According to DFT (r2SCAN), hexagonal Ni$_3$In (P6$_3$/mmc, No. 194) has a maximum local magnetic moment of 0.43 Bohr magnetons, a saturation magnetic polarisation J$_s$ of 0.00 T, an absolute value of the spin polarization at E$_F$ of 0.00 % and a magnetic energy difference ΔE = E$_{other}$ − E$_{FM}$ (lowest-energy other order) of -5 meV per magnetic atom. At the G0W0 from r2SCAN level, zircon-type ScAsO$_4$ (I4$_1$/amd, No. 141) shows a calculated E$_g$^G₀W₀ of 6.88 eV. At the hybrid DFT (HSE06) level, chalcopyrite MgGeP$_2$ shows a calculated smallest direct band-gap energy E$_g$,dir of 2.11 eV, a calculated band gap in the presence of spin-orbit coupling of 2.10 eV, a theoretical density of 2.99 g/cm³ and an E$_{hull}$ (compound itself excluded from the hull) of 3 meV atom⁻¹. In experiments on MgGeP2 (sphalerite, F-43m), the band gap is 2.0 eV and the density is 2.92 g/cm³ (298 K, X-ray). According to r2SCAN+rVV10, a (101) slab of chalcopyrite CuInSe$_2$ (I$\bar{4}$2d, No. 122) has a γ$_{surf}$ of 0.6 J m⁻². At the HSE06 with spin-orbit coupling level, α-GeS shows an offset of the lowest direct bandgap above the fundamental bandgap (HSE06 hybrid functional with spin–orbit interaction) of 0.01 eV and a SOC-induced band gap narrowing (HSE06) of 0.00 eV. According to DFT (r2SCAN), a (101) slab of monoclinic Zn$_2$Si$_2$Sb$_3$P (C2, No. 5) has a γ$_{surf}$ of 0.7 J m⁻². At the the study of a defect (r2SCAN, against HSE06's band edges, with one trapped carrier's self-interaction removed) level, Li on Mg's site in Ca2MgO3 (P-3m1) shows a formation energy of the defect with the Fermi level at mid-gap, under growth conditions that favour it of -0.65 eV and a defect formation energy E$_f$ (most stable site, E$_F$ at mid-gap, growth conditions favoring the defect) of -0.65 eV. At the r2SCAN+rVV10 level, monoclinic Nb$_3$WSe$_8$ (Cm, No. 8) shows a theoretical density of 6.93 g/cm³, an E$_{hull}$ (compound itself excluded from the hull) of 9 meV atom⁻¹, a cohesive energy (E$_{coh}$) of 5.10 eV/atom and an electronic density of states at the Fermi level N(E$_F$) of 0.20 per eV per atom. At the QSGW level, CuAu-ordered InGaSb$_2$ (P$\bar{4}$m2, No. 115) shows a minimum vertical gap E$_g$,dir in qsGW of 0.51 eV. In the lab, Ga0.5In0.5Sb (alloy, F-43m) shows a band gap of 0.34 eV. At the DFT (r2SCAN) level, Ti2CO (I41/amd) shows a theoretical density of 5.16 g/cm³, an E$_{hull}$ (compound itself excluded from the hull) of 25 meV atom⁻¹, a cohesive energy (E$_{coh}$) of 6.89 eV/atom and an electronic density of states at the Fermi level N(E$_F$) of 0.38 per eV per atom. According to DFT (r2SCAN), zircon ScVO$_4$ has an electron polaron level depth (E$_{CBM}$ − ε$_{pol}$) of 1.03 eV, an electron self-trapping energy of 0.17 eV and a self-trapping energy E$_{ST}$ of an electron polaron on a metal or metalloid atom of 0.17 eV. At the DFT (r2SCAN) level, a (210) slab of orthorhombic TaCoSi (Pnma, No. 62) (no spin) shows an E$_{vac}$ − E$_F$ of 4.7 eV. At the DFT (r2SCAN) level, tetragonal La$_2$Pt$_2$Bi (P4/mbm, No. 127) (remark: with spin-orbit coupling) shows an E$_{hull}$ (compound itself excluded from the hull) of 54 meV atom⁻¹. According to DFT (r2SCAN), rhombohedral ZrNbC$_2$ (R$\bar{3}$m, No. 166) has a theoretical density of 7.15 g/cm³, an E$_{hull}$ (compound itself excluded from the hull) of -4 meV atom⁻¹, a cohesive energy (E$_{coh}$) of 7.67 eV/atom and an electronic density of states at the Fermi level N(E$_F$) of 0.31 per eV per atom. At the hybrid DFT (HSE06) level, orthorhombic Zr$_4$InN$_2$ (Cmcm, No. 63) shows a calculated band gap of 0.0 eV. According to a hydrogen-like model (on r2SCAN's band mass), W at the Ge position in cubic perovskite SrGeO$_3$ (remark: a hydrogen-like estimate) has a depth of the donor charge transition level from the CBM of 0.01 eV and a deepest defect level measured from the nearest band edge of 0.02 eV. At the r2SCAN, against HSE06's band edges level, interstitial Ag in delafossite CuAlO2 (R-3m) shows a depth of the donor charge transition level from the CBM of 0.29 eV and a deepest defect level measured from the nearest band edge of 0.29 eV. At the hybrid DFT (HSE06) level, BaEuHfZrO6 (F-43m) (remark: the magnetic order is undecided) shows a magnetic moment of 0.7 Bohr magnetons per atom. According to TASK, C6O3N6 (P21) has a calculated energy difference ΔE$_g$ between the smallest direct and fundamental band gaps in TASK of 0.14 eV. According to r2SCAN+rVV10, tetragonal Sc$_9$In$_3$N$_2$ (P4/mmm, No. 123) has a ΔH$_f$ of -1.0 eV/atom. According to r2SCAN+U, double perovskite barium manganese tungstate (Fm-3m) has a decomposition energy per O$_2$ released of 8.20 eV per molecule and a first-step weight loss due to O$_2$ release of 7.9 %. At the DFT (r2SCAN) level, GdCuGa2 (Cmcm) shows a ΔH$_f$ of -0.5 eV/atom. According to DFT (r2SCAN), orthorhombic GdZn$_3$ (Pnma, No. 62) has a magnetic moment of 1.9 Bohr magnetons per atom. At the r2SCAN+rVV10 level, NbV3Te8 (P-6m2) shows a ΔH$_f$ of -0.4 eV/atom. At the DFT (r2SCAN) level, a (211) slab of C15b YMgNi$_4$ shows a γ$_{surf}$ of 1.9 J m⁻². According to HSE06 without dispersion (on r2SCAN+rVV10's structures), 3R-MoSe$_2$ (R3m, No. 160) (scheme: MBD-FI, parts: layers) has an E$_{exf}$ (HSE06, no dispersion) of -2.6 meV/Å^2. At the DFT (r2SCAN) level, the (111) surface of L12 FeNi3 (Pm-3m) shows a r²SCAN ΔE$_{ads}$(F) of -0.791 eV. At the DFT (r2SCAN) level, orthorhombic Ta$_5$Ga$_2$Sn (Fmmm, No. 69) shows a magnetic moment of 0.0 Bohr magnetons per atom. According to DFT (r2SCAN), 6H-perovskite Ba$_3$ZnRu$_2$O$_9$ has a maximum local magnetic moment of 1.41 Bohr magnetons, a saturation magnetic polarisation J$_s$ of 0.00 T and a magnetic energy difference ΔE = E$_{other}$ − E$_{FM}$ (lowest-energy other order) of -83 meV per magnetic atom. According to DFT (r2SCAN), monoclinic Ca$_{12}$Ni$_6$Pt$_6$BP$_{12}$ (Pm, No. 6) (no spin) has a mean atomic volume of 19 Å³/atom. According to hybrid DFT (HSE06), BaTaO2N (P4/mmm) has a minimum vertical separation between the two lowest conduction bands near the CBM (HSE06, up to 5 eV) of 0.03 eV. At the DD-RSH-CAM with spin-orbit coupling level, tetragonal HfOS (P4/nmm, No. 129) shows a calculated DD-RSH-CAM E$_g$(min. direct) − E$_g$(fundamental) of 0.00 eV.